Computed values

Q: What does r2SCAN give for ScTi5In2 (Amm2, No. 38)?
A: The local magnetic moment on Sc is 0.33 Bohr magnetons.

Q: What does r2SCAN give for Co2Ni (P-3m1, No. 164)?
A: The local magnetic moment on Co is 1.92 Bohr magnetons and the local magnetic moment on Ni is 0.77 Bohr magnetons.

Task: estimate the r2SCAN result for V4CrFe (P4/mmm).
Answer: local magnetic moment on Cr 0.95 Bohr magnetons and local magnetic moment on Fe -1.97 Bohr magnetons

Task: estimate the r²SCAN+U result for Tl2CoMnCl6 (P-1, No. 2).
Answer: local magnetic moment on Co -2.65 Bohr magnetons and local magnetic moment on Mn 4.45 Bohr magnetons

Q: What does r2SCAN give for Ti2Ni3Ir3 (Pmmm, No. 47)?
A: The local magnetic moment on Ti is -0.06 Bohr magnetons.

Task: estimate the r²SCAN+U result for CsRb2CrF6 (P-1, No. 2).
Answer: local magnetic moment on Cr 2.42 Bohr magnetons

Q: What does r2SCAN give for HfTi4Bi4 (I4/m, No. 87)?
A: The local magnetic moment on Hf is 0.34 Bohr magnetons, the local magnetic moment on Ti is 0.88 Bohr magnetons and the local magnetic moment on Bi is -0.06 Bohr magnetons.

Q: What does r²SCAN+U give for Cu2CoFe3(PO4)6 (P1, No. 1)?
A: The local magnetic moment on Co is -3.03 Bohr magnetons.

Task: estimate the r²SCAN+U+rVV10 result for Rb2VI2Cl4 (I4/mmm).
Answer: local magnetic moment on V 1.02 Bohr magnetons

Task: estimate the r²SCAN+rVV10 result for Pb2NpS4 (Pbam).
Answer: local magnetic moment on Np 2.94 Bohr magnetons

Task: estimate the r²SCAN+U result for Cs2KNpF6 (R-3m, No. 166).
Answer: local magnetic moment on Np 3.42 Bohr magnetons

Q: What does r2SCAN give for Mg2ZrTi (P4mm, No. 99)?
A: The local magnetic moment on Zr is -0.05 Bohr magnetons and the local magnetic moment on Ti is 0.15 Bohr magnetons.